Computed values

Sn$_3$Cr$_6$NbGe$_3$ in P3m1 / SCAN (remark: doubtful: it includes the strain energy of another functional's geometry) / formation energy per atom: 0.10 eV per atom
Y5CuGa4 in P4/mmm, (101) surface, 6.8 Å film / HISS / workfunction: 3.56 eV
Ti$_2$PS$_2$ in R$\bar{3}$m, ultrathin sheet, 1 layer thick / HISS / workfunction: 5.70 eV
Mo$_3$Ta$_3$Hf$_2$C$_8$ in P1 / DFT (LDA) / average DOS within approximately ±0.4 eV of the Fermi level: 0.314 states/eV per atom
AgCuBeCl$_4$ in I$\bar{4}$ / DFT-PBEsol / average ε$_∞$: 3.602 / n$_{avg}$ (long-wavelength limit, mean over directions): 1.898
ZnFrAs (11$\bar{2}$0) surface in P$\bar{6}$m2, 10.6 Å thick layer / MS0 / E$_{vac}$ − E$_{CBM}$: 2.12 eV
CuSrAsF in P4/nmm / PET-MAD-S 1.6 (machine-learned potential) / c$_{44}$: 39.92 GPa / ν$_H$: 0.322 / longitudinal sound velocity v$_l$ (polycrystalline): 4.359 km/s / shear sound speed (polycrystalline): 2.233 km/s / Debye temperature derived from elastic moduli: 283.3 K
BaSrAl4O8 in P-31m, neutral Ba interstitial, 42-atom cell / DFT-HSE06 / calculated max. energy gap near E$_F$: 5.535 eV / calculated energy gap between occupied and unoccupied states: 0.653 eV
rubidium hexaiodopalladate(IV) in I4/m, no. 87, (101)-oriented surface, 6.3 Å slab / DFT-r2SCAN / calculated minimum direct band gap: 0.624 eV
Pb$_2$KC$_2$O$_6$F in P6$_3$/mmc / vdW-DF-C09 / electron effective mass m*: 0.56 mₑ
Ga$_2$SiSe in I$\bar{4}$2d / DFT-r2SCAN / arithmetic mean of the Voigt and Reuss shear moduli: 38.24 GPa / E$_{Hill}$: 95.77 GPa / c$_{11}$: 98.43 GPa / c$_{12}$: 48.92 GPa / c$_{13}$: 45.39 GPa / c$_{33}$: 103.5 GPa
Ga$_4$NiPt$_3$La$_2$ in P$\bar{4}$m2, neutral native Ga interstitial, 30-atom host supercell, chemical potentials taken from the elemental phases / N12 (remark: doubtful: it includes the strain energy of another functional's geometry) / formation energy: 0.47 eV
CoFe$_5$Mn$_2$ in I4/mmm, Al on the Co site, substituted fraction x = 1/4 / DFT-PBEsol / average DOS within approximately ±0.4 eV of the Fermi level: 1.174 states/eV per atom / DOS spin polarization near E$_F$: 35.75 % / total spin moment per cell: 57.32 μ_B / highest spin moment of any atom: 2.114 μ_B
Cu$_3$Sr$_2$Se$_2$O$_2$ in I4/mmm, neutral Se vacancy, 36-atom simulation cell / DFT-r2SCAN (remark: doubtful: a missing or small moment may come from starting with too little spin, or none) / average DOS within approximately ±0.4 eV of the Fermi level: 0.295 states/eV per atom
SnCuAg (110) surface in F$\bar{4}$3m, 8.6 Å thick layer / optB86b-vdW (remark: doubtful) / workfunction: 4.54 eV
Pt$_2$CoFe in I4/mmm / EAM (force field) / arithmetic mean of the Voigt and Reuss shear moduli: 60.42 GPa / E$_{Hill}$: 166.3 GPa / c$_{11}$: 292.4 GPa / c$_{12}$: 197.8 GPa / c$_{13}$: 204.6 GPa / c$_{33}$: 235.5 GPa